Computed values

DFT-r2SCAN gives Np$_2$H$_4$S (space group R$\bar{3}$m) a CBM effective mass of 0.89 m0.
r²SCAN+rVV10 predicts that Ba$_2$Mg$_2$Sb$_3$ (space group C2/m) has an elastic constant C$_{11}$ of 74.8 GPa, an elastic constant C$_{12}$ of 18.4 GPa, an elastic constant C$_{13}$ of 20.2 GPa, an elastic constant C$_{22}$ of 72.5 GPa, an elastic constant C$_{23}$ of 27.6 GPa and an elastic constant C$_{33}$ of 62.7 GPa.
r²SCAN+rVV10 predicts that Sr$_3$TeSe$_2$ (space group P$\bar{3}$m1) has an average atomic basin volume of strontium from Bader analysis of 19.9 Å³, an average atomic basin volume of tellurium from Bader analysis of 50.2 Å³ and an average atomic basin volume of selenium from Bader analysis of 42.5 Å³.
DFT-r2SCAN predicts that TiNb$_2$Au (space group P4/mmm) has an electric field gradient V$_{zz}$ at Ti of -0.72 ×10²¹ V/m², an EFG asymmetry parameter η at the Ti site of 0.00, a size of the Ti NMR quadrupolar coupling C$_Q$ of 4.27 MHz, a highest Ti NQR frequency of 0.916 MHz, an electric field gradient V$_{zz}$ at Nb of -2.98 ×10²¹ V/m² and an EFG asymmetry parameter η at the Nb site of 0.38.
DFT-HSE06 gives AgCuInGaTe$_4$ (space group I$\bar{4}$) a theoretical lowest direct bandgap of 1.10 eV, a theoretical fundamental gap including spin–orbit effects of 0.87 eV and a theoretical minimum vertical band gap in the presence of SOC of 0.87 eV.
DFT-HSE06 gives K2CaCl6 (space group C2/m) a theoretical E$_g$ of 4.0 eV.
r²SCAN + spin-orbit coupling gives MgIn2Te4 (space group I-42m) a valence-band spin-splitting energy of 0.00 meV, a valence-band spin-splitting coefficient α of 0.18 eV Å, a spin splitting of the conduction band of 0.00 meV and a linear spin-splitting coefficient of the conduction band of 0.25 eV Å.
DFT-r2SCAN gives BaPd4Zn8 (space group I4/mmm) a formation energy of -0.4 eV per atom.